r2SCAN predicts that crystalline NbAlC2 on amorphous Al2O3 (remark: a learned potential made the glass) has a work function of the parted electrode of 4.318 eV and a unrelaxed work of separation of 2.808 J/m². r2SCAN predicts that an Au3Al/ZrO2 gate stack (remark: a learned potential made the glass) has a work function of the parted electrode of 4.512 eV and a unrelaxed work of separation of 1.594 J/m².